DFT results

BaFeS2O8 (P-3), neutral Fe interstitial, 36-atom cell / DFT (PBEsol) / total spin moment m$_{s}$ of the cell: 16 μ_B / largest atomic spin magnetic moment: 3.463 μ_B
SrPtZn (11$\bar{2}$0) (P6$_{3}$/mmc, no. 194), film 4.3 angstroms in thickness / DFT (PBEsol) (remark: doubtful) / density of electronic states g(E) within roughly 0.2 eV on either side of the Fermi level: 0.285 states/eV per atom